Calculated properties

Formula	Symmetry	System	Method	Result	measured
BiCd₃NAs₂	P-6m2, hexagonal	at 3 GPa	r²SCAN	volume strain ε_V -4.527 %	-
iron niobium sulfide (FeNbS₄)	P-6m2, hexagonal	FM state	LDA (VWN)	N(E) within ~0.2 eV of E_F 0.696 states/eV per atom; spin polarization near E_F -13.03 %; max. atomic spin moment m_s 1.355 μ_B	-
SnGe3	P63mc	-	MACE-MPA-0 (machine-learned potential)	volume 26.3 Å3/atom	-
yttrium aluminum arsenide (Y₂AlAs₃)	P-6m2, hexagonal	-	PBEsol	ΔH_f -0.93 eV per atom	-
LiBiBr4	C2/m	-	PBE+D3(BJ)	electron effective mass m* 0.56 m_0	-
lanthanum yttrium scandium oxide (LaYSc₂O₆)	I-42m, tetragonal	-	PBEsol	theoretical smallest direct gap 3.234 eV	-
Sn₃GeSi₃	Cm, monoclinic	-	GFN1-xTB (tight binding)	volume 26.6 Å3/atom	-
Pb₅STe₄	I4/mmm, tetragonal	-	PET-MAD-S 1.6 (machine-learned potential)	elastic stiffness constant C44 9.68 GPa; VRH Poisson's ratio 0.282; longitudinal wave velocity of the polycrystalline aggregate 2.926 km/s; aggregate shear-wave velocity V_S 1.611 km/s; θ_D^el 165.8 K	-
scandium aluminum nitride (Sc₅AlN₆)	P31m, trigonal	-	RPBE	theoretical E_gap 0.82 eV	-
arsenic selenide	C2/m, monoclinic	-	optB88-vdW	theoretical E_gap 0.52 eV	As2Se3 (amorphous): optical gap 1.76 eV (Tauc plot)
strontium cerate	P3m1, trigonal	under biaxial strain of -3% in the (0001) plane	PBEsol+U	volume 14.7 Å3/atom	-
selenium(IV) oxide	Pmc2₁, orthorhombic	under biaxial strain of -1% in the (001) plane	HSE06@PBE	theoretical E_gap 5.09 eV	-